DFT results

rev-vdW-DF2 run on W4SeTe7 [P3m1] finished: calculated smallest direct gap = 0.664 eV
r²SCAN+rVV10 run on ZrTi3O8 [C222], +0.5% uniaxial strain along [010] finished: calculated smallest direct gap = 2.670 eV